| Crystal | Symmetry | System | Method | Lowest zone-center optical phonon frequency (negative if imaginary) [cm^-1] |
|---|---|---|---|---|
| SnTi4GeAs2Te4 | I-42m | external pressure of 1.5 GPa | rVV10 | 66.29 |